Q: What does LDA give for the rock-salt ScN (001) surface (6.8 Å film) (remark: doubtful: it includes the strain energy of another functional's geometry)?
A: The surface energy is 1.56 J m-2.

Task: estimate the EAM (force field) result for the MoCo3 (111) surface (#221) (8.2 Å film).
Answer: surface energy 1.72 J m-2

Q: What does GGA-PBE give for the CoMoGe2 (100) surface (#4) (4.8 Å film) (remark: doubtful: it includes the strain energy of another functional's geometry)?
A: The surface energy is 1.18 J m-2.

Task: estimate the GGA-PBE result for the WRuO4 (100) surface (#65) (13.5 Å film) (remark: doubtful: it includes the strain energy of another functional's geometry).
Answer: surface energy 1.20 J m-2